one-shot HSE06 on r2SCAN+rVV10 orbitals and geometries run on a free-standing (001) film of 10 cation layers cut from rutile (P42/mnm) TiO2, bare (remark: not checked against measurements; these methods wrongly put other TiO2 phases below rutile) finished: energy relative to the bulk rutile (P42/mnm) phase = 345.0 meV per cation